First-principles data

Formula	Space group	Case	Functional	Remark	Result
anatase (O2Ti)	-	nitrogen dopant on an oxygen site, M_tot = 1 μ_B at q = +4, M_tot = 2 μ_B at q = +3, metastable state at q = +4	HSE06	it has rearranged away from the named sites; one charge is never the lowest (negative U); from an extrapolated curve; such values missed their lab check	energy released on relaxing charge state +3 from the equilibrium geometry of charge state +4 to its own 3.88 eV
α-cristobalite SiO2(101) with 4.9 single silanols per nm²	-	reaction O-Hf(NEtMe)3* + AcOH → O-Hf(NEtMe)2(OAc)* + HNEtMe (co-reactant's ligand exchange; following O-H* + Hf(NEtMe)4 → O-Hf(NEtMe)3* + HNEtMe; the grafted Hf is bonded to one O and one OH of the surface), 1.63 nm² cell	ωB97M-V//r²SCAN+rVV10	r2SCAN+rVV10 missed its lab check on barriers; a higher saddle may lie on the way; a lower path may exist; the saddle may be that of another motion	Ea from the adsorbed state 0.79 eV
bare (001) surface of C54-TiSi2	-	Ru atom (bonded to 4 C, and to 2 Si and 2 Ti of the surface) of intact adsorbed RuCp2, adsorbate coverage of 0.64 per nm²	r²SCAN ΔSCF on r²SCAN+rVV10 geometries	its lab check passed, but had no case like this; the thin slab distorts; the surface is metastable, as it has a lower form; partly dissociated, with a bond stretched by over 18%; its calibration, in a metal, may not carry over; a bond of the surface opens; less sure for a transition metal in a compound	BE(Ru 3d5/2) relative to the Fermi edge with single-line experimental calibration 279.25 eV
bare monoclinic HfO2(-111) slab	-	one impact of a neutral 5 eV H atom, projectile launched perpendicular to the surface, aimed to miss oxygen 1.2 Å deep by 0.80 Å and hafnium 1.2 Å deep by 1.59 Å, 0 K substrate, depths taken from the highest host atom, negative above it	r²SCAN molecular dynamics	the total energy wasn't well conserved; one trajectory, not a mean	potential energy gain after 14.6 fs 1.50 eV; potential energy gain after 17.1 fs 1.35 eV; potential energy gain after 31.1 fs 4.13 eV; potential energy gain after 46.7 fs 2.33 eV; potential energy gain after 87.5 fs 2.40 eV; potential energy gain after 152.1 fs 2.01 eV
monoclinic ZrO2	P21/c	La on Zr's site next to Nb on Zr's site, charge -1, spin 1/2, about C1 symmetry, nucleus: O with 1 Nb at 2.15 Å and 3 Zr at 2.16 to 2.27 Å, 2.15 Å from the atom with the most spin	HSE06	-	isotropic ¹⁷O hyperfine constant A_iso 1.52 MHz; ¹⁷O dipolar hyperfine coupling T (A∥ = a_iso + 2T) -3.04 MHz; eQV_zz/h at the ¹⁷O nucleus -1.05 MHz; electric field gradient asymmetry parameter 0.81; site spin magnetisation (Voronoi-cell integration) 0.026 electrons; p-projected spin magnetization within the atom's PAW sphere 0.005 electrons
S2W	-	recoil event initiated on the sulfur sublattice, 2H phase, CN = 3 (W), 150-atom supercell, T = 0 K, r2SCAN+rVV10 lattice parameters, v₀ ∥ [-0.11 -0.89 1 -0.55], 104° from a bond axis, miss distance 1.1 Å to the S atom 4.7 Å ahead, single MD trajectory, 15.7 eV PKA	r²SCAN molecular dynamics	-	excess potential energy over the defect-free crystal at t = 442.03 fs 10.47 eV
MoN	Pnma	B at a vacancy trap on the N sublattice, B in 6-fold Mo coordination	r2SCAN	-	lowest of the three local vibrational mode energies of B (host atoms fixed) 75 meV; B LVM energy (middle of 3 modes, fixed host) 78 meV; highest B vibrational frequency ħω in the rigid-lattice approximation 91 meV
Si2Zr	Cmcm	free-standing [001] NW (diameter 0.93 nm), 15-atom Zr5Si10 repeat unit, axial transport at 300 K, atomic-sphere projection	r2SCAN	partly reconstructed from the ideal cut; magnetic here, unlike the bulk, perhaps spuriously; very sensitive to the Fermi level	relative contribution of under-coordinated atoms to the ballistic conductance 88.0 %
MgO2Zn	Pmc21	cerium dopant on a zinc site, ordered phase of the alloy	r²SCAN with HSE06 band edges	a further charge may be stable; not checked against measurements	most positive stable charge 2 e; lowest thermodynamically stable charge state 0.00 e
the reaction Rh(acac)(cod)* → Rh(cyclo[CCH2CH2CHCHCH2CH2CH])(acac)* + H* on Rh(211) precovered with 5.6 CH3 per nm²	-	1.78 nm² cell, acac: acetylacetonate, cod: 1,5-cyclooctadiene	rev-vdW-DF2	this method missed its lab check on clean surfaces' barriers; the clean surface was searched harder than the layer; it binds differently on the clean surface	transition-state energy relative to that on the clean surface, both referenced to the gas phase 2.67 eV
a-In–Ga–Zn–O with cation ratio In:Ga:Zn = 5:1:6	-	O atom (bonded to 1 In and 3 Zn; 3.17 Å from the defect) at interstitial H (charge -1; as H on metal; nearest metals Zn at 1.7 Å, Zn at 1.8 Å, Zn at 2.9 Å, Zn at 2.9 Å and In at 3.1 Å)	HSE06 on r²SCAN geometries	such values missed their lab check; a learned potential made the glass; usually not the lowest form at this charge	C_Q (e²qQ/h) of ¹⁷O 2.57 MHz
α-AlF3	R-3c	manganese in an interstitial position	DD-RSH-CAM	a lower state may be missing; less sure for a partly filled d or f shell; the host's gap may be too wide; this method missed its lab check	charge-state transition level (2+/1+) referenced to the VBM 11.79 eV; charge-state transition level (2+/1+) under the CBM 3.73 eV; charge-state transition level (1+/1−) referenced to the VBM 12.31 eV; charge-state transition level (1+/1−) under the CBM 3.22 eV; charge-state transition level (1−/3−) referenced to the VBM 14.34 eV; charge-state transition level (1−/3−) under the CBM 1.19 eV
3C-CSi	F-43m	carbon-vacancy pair (C_Si–V_Si), 3C phase, -1 charge state, spin-3/2 state, near-Cs symmetry	PBEsol on HSE06 geometries	such values missed their lab check; not corrected for spin contamination; values under 150 MHz may be the supercell's; D's sign means little	DSS -271 MHz; magnitude of the transverse zero-field splitting from dipolar spin-spin coupling alone 78 MHz
arsenic dangling bond with two Ga back-bond neighbors near the interface between Al2O3 and As-terminated GaAs(001)	-	0.7 Å into the GaAs from interface 1, the upper As-terminated (001) face of GaAs against Al2O3, total charge 0, reaction: As-H + H′2 → As-H′ + HH′	r²SCAN+rVV10 + transition-state theory with a kT/h prefactor	one path at one site in one model; an end point may not be fully relaxed; more than one step, with one saddle converged; not checked against measurements	log10(kf/s⁻¹) with zero-point energy correction at 125 °C 1.7; log10(kf/s⁻¹) with zero-point energy correction at 400 °C 6.5
amorphous In-Ga-O with In:Ga = 1:5	-	O atom (bonded to 2 In and 2 Ga at 1.89 to 2.57 Å), quenched sample no. 7, free of defects	HSE06 on r²SCAN geometries	such values missed their lab check; a learned potential made the glass	C_Q (e²qQ/h) of ¹⁷O -5.04 MHz
precursor complex in the gas-phase ligand metathesis of HfH3F with AlH3 giving HfH4 and AlH2F	-	2S+1 = 1	PBE0-D3(BJ)//ωB97X-D3(BJ)	not checked against measurements	enthalpy relative to the separated reactants at 298 K -181.1 kJ/mol
Ge(100)-2×1 with each dimer capped by one OH and one H and all OH aligned along one side of the row	-	etch step (*Ge)2(*GeH)Ge(OH) + HF(g) + HF(g) → (*Ge)(*GeH)GeF(OH) + *GeH + HF(g) (HF breaking the Ge-Ge back bond, with a second HF as the proton's relay), at the Ge initially bonded to O at 1.80 Å and to Ge at 2.44, 2.45 and 2.52 Å, breaking its 2.44 Å bond, 1.28 nm² cell	r²SCAN+rVV10	not checked against measurements	energy of co-adsorption of both molecules prior to reaction (exothermic negative) -1.70 eV; ΔE_rxn with reactants and products at infinite separation -0.13 eV; reaction energy ΔE at the most favourable site found (isolated reactants to isolated products) -0.19 eV; energy change on forming the adsorbed products from the separated reactants -0.76 eV; desorption energy E_des of the volatile product 0.63 eV
amorphous Ga-Zn-O with Ga:Zn = 1:5	-	H atom (neighbours Zn at 1.63 Å (which has 3 O), Zn at 1.77 Å (4 O); nearest O at 2.57 and 2.66 Å) at an O vacancy holding two H (charge 0; as two H on metals; the missing O was bonded to 4 Zn; nearest metals Zn at 2.0 Å, Zn at 2.1 Å, Zn at 2.4 Å, Zn at 2.8 Å and Zn at 2.9 Å)	LAK on r²SCAN geometries	such values missed their lab check, which had only other elements; a learned potential made the glass; includes a lasting rearrangement of the glass; the sign means little, as η is near 1	quadrupolar coupling C_Q(²H) 0.046 MHz; quadrupolar asymmetry parameter ηQ 0.88
wurtzite AlN	-	yttrium-vacancy pair (Y_Al–V_N), charge 0, spin 1/2, about Cs symmetry, nucleus: N with 4 Al at 1.87 to 1.90 Å, 3.68 Å from the atom with the most spin, mean of 2 alike	HSE06	the sign means little, as η is near 1	quadrupolar coupling constant CQ for nitrogen-14 -0.12 MHz; electric field gradient asymmetry parameter 0.90
gaseous TeMe(NiPr2)	-	name: (diisopropylamido)(methyl)tellurium	r²SCAN-D4//ωB97X-D3(BJ)	not checked against measurements	vertical ionisation energy (VIE) 7.33 eV; AEA (anion consists of loosely bound fragments) 0.59 eV; anion vertical detachment energy (anion consists of loosely bound fragments) 1.94 eV
[Ag(CH2N5)(OH)]⁻ in aqueous solution	-	linear, singlet, ligand bound by 1 ring N; ligand, in any protonation state: 5-aminotetrazolate	ωB97M-V/SMD//B3LYP-D4 with no outer waters	-	Wiberg index of the bond between silver and the ligand's endocyclic nitrogen 0.30; Wiberg index for the silver–hydroxide bond 0.31
a 6-atom Re cluster on monolayer MoS2	-	lowest form found, unreacted with the surface	r²SCAN+rVV10	this method missed its lab check; the intact adatom is only metastable	island binding energy per atom with respect to well-separated adatoms (> 0 if bound) 3.14 eV; ΔE for detaching one adatom to infinite separation on the surface 4.49 eV
HF2⁻-mediated Sc–N bond scission in the ScN model cluster Sc(OH)F(H2O)-NHSc(OH)2(H2O) in water	-	plus 3 explicit H2O, etchant conc. 1 M, route beginning with attachment of the incoming group to the metal	r²SCAN-D4/SMD//B3LYP-D4	this method missed its lab check; includes the metal's uptake of water; the metal may hold too few waters; forms with a further bridge, which can be much lower, were left out	Gibbs free energy change from the separated reactants to the product complex at 25 °C -211.3 kJ/mol
Cl diffusion along the coincidence interface of Ru(0001) with Si-terminated 3C-SiC(111)	-	matched at 4:3 surface cells, rotated by 30°, SiC strained by 1.4% and 1.4%	PBEsol	the same calculation in r2SCAN missed its lab check; an idealized interface	energy barrier for migration along [2-1-10] of the pair formed by Cl on a Ru site and a Ru vacancy 2.54 eV; energy barrier for migration along [01-10] of the pair formed by Cl on a Ru site and a Ru vacancy 2.54 eV; Em of the Cl interstitial/interstitialcy along [2-1-10] 1.39 eV; Em of the Cl interstitial/interstitialcy along [01-10] 1.39 eV
diamond (C)	-	substitutional scandium impurity, total magnetic moment 0 μB for q = +1 and 1 μB for q = 0	HISS	the spin is unsure; may be a broken-symmetry spin state; such values missed their lab check	vertical emission energy for radiative electron capture at charge state +1 4.67 eV; vertical optical transition energy for electron ionization at q = 0 5.19 eV; vertical luminescence energy for valence-band hole capture, initial defect charge 0 0.83 eV; Franck-Condon photoionization energy for hole release from charge +1 1.35 eV
am-In2O3	-	In atom (bonded to 5 O; 2.84 Å from the defect) at interstitial H (charge -1; as a hydroxyl; nearest metals In at 2.5 Å, In at 2.7 Å, In at 2.8 Å, In at 2.9 Å and In at 2.9 Å)	HSE06 on r²SCAN geometries	such values missed their lab check, which had only other elements; a learned potential made the glass; it may ionize in a larger cell; metals trap two of the electrons, and in HSE06 such forms are almost never as stable as charge +1; includes a lasting rearrangement of the glass	QCC C_Q for In-115 -168 MHz
bare NiAl(110) surface	-	ordered monolayer of the thiol C6H5F9S (R-SH → RS* + ½ H2, R = 1H,1H,2H,2H-perfluorohexyl), 2.47 molecules/nm², 2 per cell	optB88-vdW on rev-vdW-DF2 geometries	not checked against measurements	average reaction energy per adsorbate (uncoated surface and gas as reference, negative = favourable) -1.73 eV
amorphous In-Ga-Zn oxide (In:Ga:Zn = 4:1:1)	-	O atom (bonded to 3 In and 1 Ga; 2.52 Å from the defect) at interstitial H (charge -1; as a hydroxyl; nearest metals Zn at 2.3 Å, In at 2.6 Å, In at 2.6 Å, Zn at 2.9 Å and In at 3.0 Å)	HSE06 on r²SCAN geometries	such values missed their lab check; a learned potential made the glass; it may ionize in a larger cell; metals trap two of the electrons, and in HSE06 such forms are almost never as stable as charge +1; the sign means little, as η is near 1	C_Q (e²qQ/h) of ¹⁷O 2.80 MHz
transition state for inward diffusion of C at NiSi(010) with mixed Ni/Si termination	-	lattice parameters b < a < c, 1.7 C atoms per nm², between the most stable sites in the 0–2.15 Å and 2.15–4.3 Å depth ranges	rev-vdW-DF2	the saddle leads to a state with a displaced host atom	vertical position of C above the clean surface's outermost atoms -2.26 Å; minimum C–Si interatomic distance 1.87 Å; minimum C–Ni interatomic distance 1.94 Å; QTAIM charge of C -1.73 e
amorphous indium aluminum zinc oxide (In:Al:Zn = 3:1:2 in atomic ratio) with interstitial hydrogen	-	154-atom supercell, sample 1	DD-PBE0	a learned potential made the glass; the activation energy is too high, to judge by measurements on In-Ga-Zn oxides	Em (long-range, from the deepest site), q = +1 1.35 eV
wurtzite GaN	P63mc	Sc on Ga's site next to interstitial N, charge 0, spin 1/2, about C1 symmetry, nucleus: N with 1 N at 1.34 Å, 1 Ga at 1.84 Å and 1 Sc at 2.01 Å, part of the defect and with the most spin	PBEsol on HSE06 geometries	-	a_iso(¹⁴N) 14.5 MHz; nitrogen-14 anisotropic hyperfine parameter (A∥ − a)/2 27.2 MHz; quadrupolar coupling constant CQ for nitrogen-14 -3.73 MHz; site spin magnetisation (Voronoi-cell integration) 0.537 electrons
GaAlAs2 (P-4m2) with Cd on 3.12% of the Al sites (3.4×10²⁰ cm⁻³)	-	ordered alloy, periodic array of neutral dopants, at the undoped r2SCAN lattice, no spin-orbit coupling	r2SCAN	the same calculation in HSE06 missed its lab check	calculated Eg(charged) − Eg(neutral) for the undoped host with as many holes in jellium 0.007 eV; optical band gap widening (undoped host, same hole concentration, jellium background) 0.173 eV; optical mass m_opt with the acceptors replaced by host atoms and jellium at the same hole count 0.469 m0; unscreened plasma energy of the undoped host at the same hole concentration with a jellium background 1.00 eV